Simulation summary

bilayer Cu2Cl(OH)3; r2SCAN+rVV10; energy per unit area required to separate the layers: 0.694 J/m^2; tangential interface stiffness (Kt): 39.9 GPa/nm; interlayer gap d_gap (nucleus to nucleus): 1.491 Å
R-3m AgScO2(01-12) on P42/mnm SnO2(110); r2SCAN+rVV10 with HSE06 band edges; valence band offset Ev(AgScO2) − Ev(SnO2): 0.96 eV; conduction band offset Ec(AgScO2) − Ec(SnO2): 1.63 eV
P63/mmc BN(0001) on I4/mmm WSi2(110); r2SCAN+rVV10 (remark: this method missed its lab check); out-of-plane static dielectric constant of the film material (bulk value): 3.34; bulk high-frequency dielectric constant of the film material along the film normal: 2.77
tetragonal AgAlTe2 (110)/orthorhombic Bi2O2S (021) interface; r2SCAN+rVV10 with HSE06 band edges; valence band offset Ev(AgAlTe2) − Ev(Bi2O2S): 0.98 eV
trigonal PtTe2 (0001)/orthorhombic Pd3Te2 (021) interface; r2SCAN+rVV10; minimum distance across the interface d_min: 2.66 Å; junction contact potential: -0.32 eV
a-Al0.7Zr0.3O1.65/GaN; r2SCAN with hybrid band edges (remark: a learned potential made the glass; this method failed a lab check: barrier for electrons); ΔEc (Al0.7Zr0.3O1.65 relative to GaN): 2.257 eV
wurtzite-structured AlN (10−10) covered by W (110); r2SCAN+rVV10 (remark: this method failed its lab check); reversible work per unit area to separate the interface into two free surfaces: 3.16 J/m^2; effective work of adhesion min(W_sep, 2γ_metal): 3.16 J/m^2; wetting angle θ: 101 degrees
SiC (P63mc (4H)); dielectric-dependent hybrid r2SCAN; calculated band gap: 3.5 eV
I-42d CdSnP2(100) on F-43m CuI(100), fit 2; HSE06 (remark: not checked against measurements); valence band offset Ev(CdSnP2) − Ev(CuI): 0.20 eV; conduction band offset Ec(CdSnP2) − Ec(CuI): -1.14 eV
cubic Na3OCl (110)/tetragonal ZrO2 (100) interface; r2SCAN+rVV10 with HSE06 band edges; valence band offset Ev(Na3OCl) − Ev(ZrO2): -0.26 eV; conduction band offset Ec(Na3OCl) − Ec(ZrO2): -2.29 eV
tetragonal BaTiO3 (100)/orthorhombic PdP2O6 (210) interface; r2SCAN+rVV10 with HSE06 band edges; valence band offset Ev(BaTiO3) − Ev(PdP2O6): 1.57 eV; conduction band offset Ec(BaTiO3) − Ec(PdP2O6): 0.90 eV
cubic SrTiO3 (100)/orthorhombic BaTiO3 (100) interface; r2SCAN+rVV10; work per unit area to separate the interface into two free surfaces: 2.97 J/m^2; minimum distance across the interface d_min: 1.92 Å; interfacial dipole: -2.76 eV